Computed values

Formula & Space group & Case & Functional & Remark & Result \\
\hline
HfGeTe & - & (100)-oriented slab, film thickness ~10 Å & r2SCAN & - & work function φ 4.46 eV \\
Mg$_{2}$Rh$_{3}$In & Cmmm & (100) facet, d$_{slab}$ = 11.0 Å & HSE06 & - & electronic DOS in a window of about ±0.2 eV centered on the Fermi energy 0.358 states/eV per atom \\
Al4P2AsSb & I-4 & neutral As-on-Sb antisite, 40-atom cell & r2SCAN & - & mean outward displacement of first-shell atoms from the defect site -0.143 Å; maximum host-atom displacement Δr$_{max}$ 0.143 Å \\
Co$_{2}$AgAl & P3m1 & (11-20) facet, d$_{slab}$ = 8.1 Å & r2SCAN & - & magnetic moment per atom 0.93 μB per atom \\
TiIrSi & Pnma & Hf$_{\mathrm{Ti}}$ center, 12.5% Hf doping & TASK & - & electronic DOS in a window of about ±0.4 eV centered on the Fermi energy 0.556 states/eV per atom \\
Ga$_{2}$Al$_{5}$Sb$_{7}$ & R3m & Vac$_{\mathrm{Sb}}^{0}$ center (site 7 of 7), supercell size: 42 atoms & PBEsol & - & calculated occupied-unoccupied gap 0.000 eV \\
MgLaIrSi$_{2}$ & I-4m2 & - & MACE-MPA-0 (machine-learned potential) & - & Hill-averaged shear modulus G$_{H}$ 61.61 GPa; Young's modulus E in the Hill approximation 157.4 GPa; stiffness matrix element C11 172.4 GPa; stiffness matrix element C12 75.38 GPa; stiffness matrix element C13 92.94 GPa; stiffness matrix element C33 204.0 GPa \\
CaSc$_{4}$Zn$_{5}$ & P4/mmm & (110) facet, d$_{slab}$ = 9.5 Å & PBEsol & - & electronic DOS in a window of about ±0.2 eV centered on the Fermi energy 0.978 states/eV per atom \\
PdAl$_{2}$ & Fm-3m & Zr$_{\mathrm{Al}}$ center, substituted fraction x = 1/16 & AM05 & - & electronic DOS in a window of about ±0.4 eV centered on the Fermi energy 0.439 states/eV per atom \\
HfZr$_{2}$ZnP & Cmc2$_{1}$ & - & GAM & doubtful: it relaxed to a cell whose proportions differ from the given one's by over 8% & heat of formation -0.40 eV atom⁻¹ \\
Zr4CuGa & I422 & - & r²SCAN+SOC & - & electronic DOS in a window of about ±0.4 eV centered on the Fermi energy 0.968 states/eV per atom \\
TiNb & I4/mmm & Vac$_{\mathrm{Nb}}^{0}$ center (site 2 of 2), supercell size: 32 atoms & r2SCAN & - & electronic DOS in a window of about ±0.4 eV centered on the Fermi energy 1.480 states/eV per atom \\